{"compound": "TiBr4 adsorbate on TiN(111) capped with a saturated NH layer in place of the next N layer", "system": "coverage 1.08 per nm², intact", "method": "r2SCAN+rVV10", "remark": "an idealized termination", "shortest N-H···Br hydrogen bond length, from surface H to acceptor Br [Å]": 2.65, "largest change in Br–Ti bond distance upon adsorption [Å]": 0.096}